Compound	Symmetry	Functional	Bulk modulus B [GPa]
tetragonal Ti-Ta-Mo-Al compound Ti4TaMo3Al2	P4mm, no. 99	MACE-MPA-0 (machine-learned potential)	145